HSE06 predicts that interstitial Fe in MgZn7Se8 (space group F-43m) (an ordered alloy) (remark: a lower state may be missing; a further charge may be stable; this method missed its lab check) has a most positive stable charge of 2 e and a q_min (lowest stable charge state) of 0.00 e.
r2SCAN with HSE06 band edges predicts that iron at an interstitial site in rhombohedral BaTiO3 (remark: a further charge may be stable; a lower state may be missing) has a most positive stable charge of 4 e and a q_min (lowest stable charge state) of 1 e.
HSE06 predicts that Ba on Ga's site in Ga3AlP4 (space group P-43m) (an ordered alloy) (remark: not checked against measurements) has a most positive stable charge of 1 e and a q_min (lowest stable charge state) of -1 e.
r2SCAN with HSE06 band edges predicts that cobalt at an interstitial site in ordered Hf0.5Zr0.5O2 (space group P-1) (an ordered alloy) (remark: a lower state may be missing; a charge may not be stable; the carriers may be the host's own; a further charge may be stable) has a most positive stable charge of 4 e.
r2SCAN+rVV10 with HSE06 band edges gives a ruthenium-on-germanium substitution in ordered GeSe0.75S0.25 (space group P-1) (an ordered alloy, on the 2i site with 1 S + 2 Se neighbours at a mean 2.53 Å) a most positive stable charge of 0.00 e and a q_min (lowest stable charge state) of -2 e.
DD-RSH-CAM gives a palladium-on-aluminum substitution in CuAu-ordered Ga0.5Al0.5As (an ordered alloy) a most positive stable charge of 1 e and a q_min (lowest stable charge state) of -2 e.
DD-RSH-CAM predicts that hydrogen at an interstitial site in ordered In0.5Al0.5P (space group P-4m2) (remark: a lower state may be missing; this method missed its lab check) has a most positive stable charge of 1 e and a q_min (lowest stable charge state) of -1 e.
HSE06 predicts that a platinum-on-indium substitution in ordered In0.125Al0.875N (space group Cm) (an ordered alloy) has a most positive stable charge of 2 e and a q_min (lowest stable charge state) of -3 e.
r2SCAN with HSE06 band edges gives a platinum-on-boron substitution in zinc blende BP (remark: a charge may not be stable) a most positive stable charge of 2 e.
r2SCAN with HSE06 band edges predicts that molybdenum at an interstitial site in rhombohedral perovskite LaAlO3 (remark: a lower state may be missing; the guest may have taken a host atom's site; a further charge may be stable) has a most positive stable charge of 6 e.
HSE06 predicts that an arsenic-on-sulfur substitution in B1 PbS (remark: this method missed its lab check) has a most positive stable charge of 0.00 e and a q_min (lowest stable charge state) of -1 e.
r2SCAN+rVV10 with HSE06 band edges predicts that chlorine at an interstitial site in ordered AlSb0.5As0.5 (space group P-4m2) (an ordered alloy) (remark: a lower state may be missing) has a most positive stable charge of 1 e and a q_min (lowest stable charge state) of -1 e.